LDA run on Ta2CrFe3 (R-3m), neutral Ta-on-Cr antisite, 24-atom cell finished: density of states within about 0.4 eV of the Fermi level = 1.389 states/eV per atom, spin polarisation near the Fermi level = -12.37 %, net spin moment of the cell = 8.555 μB, largest spin moment on one atom = 0.914 μB
r²SCAN run on RhAu7 (Fm-3m), substitutional Ag impurity at the Au site (Ag_Au) (next to 12 Au), 1 in 28 finished: substitution energy = -0.33 eV
PBEsol run on ZrTiAs2 (P63mc), substitutional Mn impurity at the Ti site (Mn_Ti), 1 in 8 finished: density of states within about 0.4 eV of the Fermi level = 0.469 states/eV per atom, spin polarisation near the Fermi level = 8.88 %, net spin moment of the cell = 3.791 μB, largest spin moment on one atom = 3.364 μB
optB88-vdW run on Rh3Cu(100) (I4/mmm), 5.6 Å film (remark: doubtful: it includes the strain energy of another functional's geometry) finished: surface energy = 2.27 J/m2
PBEsol run on BaMnS2O8 (P321), neutral Li in an interstitial position (Li_i), 36-atom cell finished: net spin moment of the cell = 14 μB, largest spin moment on one atom = 4.062 μB
HSE06 run on CsSnTe2S (P-1), substitutional Cl impurity at the S site (Cl_S), 1 in 6 (remark: doubtful: it includes the strain energy of another functional's geometry) finished: substitution energy = 0.08 eV
HSE06 run on Sn2Ge3Si3 (Amm2), substitutional Al impurity at the Sn site (Al_Sn), 1 in 8 (remark: doubtful: it includes the strain energy of another functional's geometry) finished: substitution energy = 0.31 eV
LDA run on Ta3Ni (Pm-3n) finished: density of states within about 0.4 eV of the Fermi level = 1.026 states/eV per atom
PBEsol run on V2MoSi(110) (Ama2), 9.6 Å film finished: surface energy = 3.01 J/m2
r2SCAN+rVV10 run on Cu2AlBS4(100) (I-4), 10.1 Å film finished: electron affinity = 4.75 eV
MVS run on YbTl3 (Pm-3m) finished: density of states within about 0.2 eV of the Fermi level = 0.487 states/eV per atom, mean Fermi velocity = 10.14 10⁵ m/s
LDA run on InAl3As2Sb2 (R3m) finished: hole mass (harmonic mean over directions) = 0.122 m_e
PBEsol run on BaPtAl2 (Cmcm), (001) surface, 11.0 Å film finished: density of states within about 0.2 eV of the Fermi level = 0.695 states/eV per atom
rev-vdW-DF2 run on Pd4Cu5 (Immm), neutral Cu-site vacancy (V_Cu) (next to 8 Cu and 4 Pd), 27-atom cell finished: density of states within about 0.4 eV of the Fermi level = 0.675 states/eV per atom
HSE06 run on CdGeN2(110) (I-42d), 3.5 Å film finished: ionization energy = 5.94 eV
HSE06 run on Mo2C(001) (Pnnm), 10.5 Å film (remark: doubtful: it includes the strain energy of another functional's geometry) finished: surface energy = 3.39 J/m2